Calculated properties

We ran vdW-DF-C09 on tetragonal BaSrOSe [P4/mmm, tetragonal] (at 4 GPa) and found that its atomic volume is 25.0 A^3/atom. When trigonal W2SSe3 [P-3m1, trigonal] (at 1.5 GPa) is calculated with PBE+D3(BJ), the lattice constant a is 3.230 Å, the length of lattice vector c is 24.82 Å, the mass per unit volume is 9.432 g/cm^3, the mean nearest-neighbor separation is 2.488 Å, the smallest first-neighbour distance of sulfur is 2.414 Å and the maximum first-shell S–neighbour separation r_max is 2.414 Å.